Cl2Er2Ge (space group P-3m1) | r²SCAN+rVV10 shifted to the HSE06 gap | refractive index at long wavelengths 3.42 | electronic permittivity 11.7 | refractive index at 589 nm 2.47 | birefringence at long wavelengths 1.118 | birefringence at 589 nm 0.741 | onset of direct absorption at 1 per μm 0.94 eV
AtCd (space group P-3m1) | r²SCAN+rVV10 shifted to the HSE06 gap | refractive index at long wavelengths 2.55 | electronic permittivity 6.51 | refractive index at 589 nm 2.86 | birefringence at long wavelengths 0.266 | birefringence at 589 nm 0.402 | onset of direct absorption at 1 per μm 1.59 eV
N3NbSr2 (space group Cmc21) | r²SCAN shifted to the HSE06 gap | refractive index at long wavelengths 2.28 | electronic permittivity 5.21 | refractive index at 589 nm 2.39 | birefringence at long wavelengths 0.088 | birefringence at 589 nm 0.098 | Abbe number 15
KRbS2SeV (space group C2/m) | r²SCAN+rVV10 shifted to the HSE06 gap | refractive index at long wavelengths 2.14 | electronic permittivity 4.59 | refractive index at 589 nm 2.37 | birefringence at long wavelengths 0.316 | birefringence at 589 nm 0.529 | onset of direct absorption at 1 per μm 2.15 eV
Cr3Na3NiS8 (space group R-3m) | r²SCAN shifted to the HSE06 gap | refractive index at long wavelengths 2.93 | electronic permittivity 8.57 | refractive index at 589 nm 2.82 | birefringence at long wavelengths 0.598 | birefringence at 589 nm 0.472 | onset of direct absorption at 1 per μm 1.21 eV
BMgO3Rb (space group P213) | r²SCAN shifted to the HSE06 gap | refractive index at long wavelengths 1.57 | electronic permittivity 2.47 | refractive index at 589 nm 1.58 | Abbe number 72 | onset of direct absorption at 1 per μm 6.94 eV | calculated onset above band gap 0.75 eV
BrI2MnRb (space group I4cm) | r²SCAN+U+rVV10 shifted to the HSE06 gap | refractive index at long wavelengths 1.97 | electronic permittivity 3.87 | refractive index at 589 nm 2.04 | birefringence at long wavelengths 0.105 | birefringence at 589 nm 0.135 | Abbe number 17
EuNa3O8P2 (space group C2/m) | r²SCAN shifted to the HSE06 gap | refractive index at long wavelengths 1.65 | electronic permittivity 2.71 | refractive index at 589 nm 1.69 | birefringence at long wavelengths 0.074 | birefringence at 589 nm 0.107 | Abbe number 16
H6MnO6Ra2 (space group P21/c) | r²SCAN+U shifted to the HSE06 gap | refractive index at long wavelengths 1.74 | electronic permittivity 3.02 | refractive index at 589 nm 1.76 | birefringence at long wavelengths 0.007 | birefringence at 589 nm 0.007 | Abbe number 48
Cs4P6S18Th2 (space group P-1) | r²SCAN+rVV10 shifted to the HSE06 gap | refractive index at long wavelengths 2.23 | electronic permittivity 4.98 | refractive index at 589 nm 2.33 | birefringence at long wavelengths 0.152 | birefringence at 589 nm 0.175 | Abbe number 16
F8Ga2RbTl (space group I-4) | r²SCAN shifted to the HSE06 gap | refractive index at long wavelengths 1.51 | electronic permittivity 2.27 | refractive index at 589 nm 1.52 | birefringence at long wavelengths 0.004 | birefringence at 589 nm 0.004 | Abbe number 48
Ba4O26Ti11 (space group P1) | r²SCAN shifted to the HSE06 gap | refractive index at long wavelengths 2.11 | electronic permittivity 4.47 | refractive index at 589 nm 2.18 | birefringence at long wavelengths 0.057 | birefringence at 589 nm 0.059 | Abbe number 25
C4SBr4 (space group Pc) | r²SCAN+rVV10 shifted to the HSE06 gap | refractive index at long wavelengths 1.94 | electronic permittivity 3.75 | refractive index at 589 nm 1.99 | birefringence at long wavelengths 0.350 | birefringence at 589 nm 0.389 | Abbe number 24
Ba2CrO5 (space group I4mm) | r²SCAN shifted to the HSE06 gap | refractive index at long wavelengths 2.10 | electronic permittivity 4.42 | refractive index at 589 nm 2.22 | birefringence at long wavelengths 0.140 | birefringence at 589 nm 0.213 | onset of direct absorption at 1 per μm 2.76 eV
K3Zn2CoF9 (space group P-3m1) | r²SCAN+U shifted to the HSE06 gap | refractive index at long wavelengths 1.49 | electronic permittivity 2.23 | refractive index at 589 nm 1.50 | birefringence at long wavelengths 0.001 | birefringence at 589 nm 0.001 | Abbe number 82
HNaO7Se2Zn2 (space group Pnma) | r²SCAN shifted to the HSE06 gap | refractive index at long wavelengths 1.78 | electronic permittivity 3.17 | refractive index at 589 nm 1.81 | birefringence at long wavelengths 0.054 | birefringence at 589 nm 0.058 | Abbe number 41
CsLi2Br3 (space group Immm) | r²SCAN+rVV10 shifted to the HSE06 gap | refractive index at long wavelengths 1.73 | electronic permittivity 3.01 | refractive index at 589 nm 1.76 | birefringence at long wavelengths 0.019 | birefringence at 589 nm 0.021 | Abbe number 38
Ga2KO6V (space group C2/c) | r²SCAN shifted to the HSE06 gap | refractive index at long wavelengths 1.82 | electronic permittivity 3.33 | refractive index at 589 nm 1.87 | birefringence at long wavelengths 0.014 | birefringence at 589 nm 0.012 | Abbe number 28
Ag2F7Sn (space group C2/c) | r²SCAN shifted to the HSE06 gap | refractive index at long wavelengths 2.71 | electronic permittivity 7.35 | birefringence at long wavelengths 2.331 | birefringence at 589 nm 1.051 | onset of direct absorption at 1 per μm 0.84 eV | calculated onset above band gap 0.09 eV
Ag4Cl3F (space group Pmmn) | r²SCAN shifted to the HSE06 gap | refractive index at long wavelengths 2.00 | electronic permittivity 4.00 | refractive index at 589 nm 2.07 | birefringence at long wavelengths 0.030 | birefringence at 589 nm 0.034 | onset of direct absorption at 1 per μm 3.42 eV
BaBiS3 (space group P212121) | r²SCAN+rVV10 shifted to the HSE06 gap | refractive index at long wavelengths 2.75 | electronic permittivity 7.54 | refractive index at 589 nm 3.25 | birefringence at long wavelengths 0.204 | birefringence at 589 nm 0.593 | onset of direct absorption at 1 per μm 2.14 eV
BaCo2O14P4 (space group P-1) | r²SCAN+U shifted to the HSE06 gap | refractive index at long wavelengths 1.77 | electronic permittivity 3.15 | refractive index at 589 nm 1.86 | birefringence at long wavelengths 0.075 | birefringence at 589 nm 0.108 | Abbe number 8.7
CuMgO7P2 (space group C2) | r²SCAN shifted to the HSE06 gap | refractive index at long wavelengths 1.68 | electronic permittivity 2.81 | refractive index at 589 nm 1.70 | birefringence at long wavelengths 0.090 | birefringence at 589 nm 0.106 | Abbe number 39
C4KLaN8Si (space group P21212) | r²SCAN shifted to the HSE06 gap | refractive index at long wavelengths 1.77 | electronic permittivity 3.12 | refractive index at 589 nm 1.80 | birefringence at long wavelengths 0.390 | birefringence at 589 nm 0.426 | Abbe number 30
F4Mo (space group Fmmm) | r²SCAN+U+rVV10 shifted to the HSE06 gap | refractive index at long wavelengths 1.73 | electronic permittivity 3.01 | refractive index at 589 nm 1.78 | birefringence at long wavelengths 0.197 | birefringence at 589 nm 0.199 | onset of direct absorption at 1 per μm 3.36 eV
NbO4Rh (space group I41md) | r²SCAN shifted to the HSE06 gap | refractive index at long wavelengths 2.67 | electronic permittivity 7.13 | refractive index at 589 nm 2.88 | birefringence at long wavelengths 0.059 | birefringence at 589 nm 0.036 | onset of direct absorption at 1 per μm 2.64 eV
AuCl6K2Tl (space group P-1) | r²SCAN+rVV10 shifted to the HSE06 gap | refractive index at long wavelengths 2.20 | electronic permittivity 4.82 | refractive index at 589 nm 2.84 | birefringence at long wavelengths 0.504 | birefringence at 589 nm 1.500 | onset of direct absorption at 1 per μm 1.81 eV
Br6In2Sn (space group R3) | r²SCAN+rVV10 shifted to the HSE06 gap | refractive index at long wavelengths 2.16 | electronic permittivity 4.65 | refractive index at 589 nm 2.26 | birefringence at long wavelengths 0.008 | birefringence at 589 nm 0.013 | Abbe number 14
CoPd2Rb2S4 (space group Fmmm) | r²SCAN+rVV10 shifted to the HSE06 gap | refractive index at long wavelengths 2.50 | electronic permittivity 6.24 | refractive index at 589 nm 2.91 | birefringence at long wavelengths 0.204 | birefringence at 589 nm 0.343 | onset of direct absorption at 1 per μm 2.09 eV
Li2O5Si2 (space group Ccc2) | r²SCAN shifted to the HSE06 gap | refractive index at long wavelengths 1.53 | electronic permittivity 2.35 | refractive index at 589 nm 1.54 | birefringence at long wavelengths 0.001 | birefringence at 589 nm 0.001 | Abbe number 82; vs experiment: refractive index 1.558 (low-temperature form, at 589 nm, greatest principal value)
BiCaCl6Fr (space group P312) | r²SCAN+rVV10 shifted to the HSE06 gap | refractive index at long wavelengths 1.73 | electronic permittivity 3.01 | refractive index at 589 nm 1.78 | birefringence at long wavelengths 0.008 | birefringence at 589 nm 0.010 | Abbe number 25
AgAuBr2Cs4 (space group I4/mmm) | r²SCAN+rVV10 shifted to the HSE06 gap | refractive index at long wavelengths 1.97 | electronic permittivity 3.86 | refractive index at 589 nm 2.17 | birefringence at long wavelengths 0.037 | birefringence at 589 nm 0.025 | onset of direct absorption at 1 per μm 1.87 eV